[PET-OMAD-S (machine-learned potential)] half-Heusler MgCuSb (space group F-43m): compression modulus = 68 GPa
[DFT-PBEsol] monoclinic Ti2MoZr6N3 (space group C2/m): compression modulus = 153 GPa
[HSE12s] tetragonal Li4HfS4 (space group I-42m): compression modulus = 26 GPa
[HISS] monoclinic Zn3Hg3Se2S4 (space group Cm): compression modulus = 68 GPa
[DFT-PBEsol] orthorhombic Ga4P2AsSb (space group Pmm2): compression modulus = 71 GPa
[DFT-PBEsol] orthorhombic YWO4 (space group Cmmm): compression modulus = 193 GPa
[SevenNet-l3i5 (machine-learned potential)] tetragonal CaTi2Ir2 (space group I4/mmm): compression modulus = 121 GPa
[DFT-PBEsol] cubic ordered NiSn0.5Ge1.5 (space group Pn-3m): compression modulus = 115 GPa
[DFT-PBEsol] trigonal In5GaAs3Sb3 (space group P3m1): compression modulus = 49 GPa
[MACE-MPA-0 (machine-learned potential)] Y2MoWO8 (space group C2): compression modulus = 138 GPa
[PET-OMat-S (machine-learned potential)] cubic MgZrIrIn (space group F-43m): compression modulus = 129 GPa
[PET-OMat-S (machine-learned potential)] In5AlP4As2 (space group P3m1): compression modulus = 57 GPa
[DFT-PBEsol] monoclinic CdZn2HgSeTe3 (space group Cm): compression modulus = 48 GPa
[PET-OMAD-S (machine-learned potential)] Cs2KRbAg2Sb2 (space group Pm): compression modulus = 15 GPa
[SevenNet-0 (machine-learned potential)] CaZnSi2N4 (space group I-4): compression modulus = 146 GPa
[DFT-PBEsol] tetragonal Ag2Co5 (space group I4/mmm): compression modulus = 180 GPa